When RbGeSbBr6 (space group P312, #149) (+1% uniaxial strain along [0001]) is calculated with MS-B86bl, the energy relative to the unstrained cell is 0.055 meV/atom and the uniaxial stress, positive in tension is 0.053 GPa.